Q: What does DFT-PBEsol give for orthorhombic NiCoGe$_{2}$ [Pmc2$_{1}$] (+2% (100) biaxial strain)?
A: The V/N is 13 Å³ per atom.